Simulation summary

Calculations on YTaO4 (space group P-4m2) (on the lattice of BiTaO4) with mBJ (remark: doubtful) yield an electron effective mass of 1.00 m_e.
Calculations on NaHSe (sodium hydroselenide) (space group P2_1/m, no. 11) (shear strain of +2.25% between the [001] and [010] directions) with HISS yield an electron effective mass of 0.29 m_e.
With r²SCAN, we obtain for InAl3AsSb3 (space group R3m, no. 160) an electron effective mass of 0.08 m_e.
With GLLB-SC, we obtain for Ba2AlGaSn2H2 (space group P3m1, no. 156) (+2.25% uniaxial deformation along [0001], cell otherwise fixed) an electron effective mass of 0.06 m_e.
Calculations on C3H9ClSn (space group P2_1/m, no. 11) with HLE17 yield an electron effective mass of 0.84 m_e.
With mBJ, we obtain for KYbO2 (space group R-3m, no. 166) an electron effective mass of 0.75 m_e.
Calculations on Si (elemental silicon) (space group C2/m, no. 12) (+3.6% isotropic strain within the (010) plane) with LDA yield an electron effective mass of 0.26 m_e. Experimentally, unstrained Si (phase not stated) has an electron mass of 0.19 m_e (smallest effective mass).
With vdW-DF2, we obtain for Zn4Mg3Se3Te4 (space group R3m) an electron effective mass of 0.10 m_e.
Calculations on Hf3Si3N8 (space group R3, no. 146) (+4.5% isotropic strain within the (0001) plane) with PBEsol yield an electron effective mass of 1.75 m_e.
Calculations on Ba2Sr2Se3Te (space group Pmmm, no. 47) (-2% isotropic strain within the (001) plane) with PBEsol yield an electron effective mass of 0.35 m_e.
With LDA, we obtain for RbGaTe2 (space group Ama2, no. 40) an electron effective mass of 0.72 m_e.
With HSE06, we obtain for KGaSe2 (space group I-42d, no. 122) (lattice fixed to that of KInSe2) an electron effective mass of 0.32 m_e.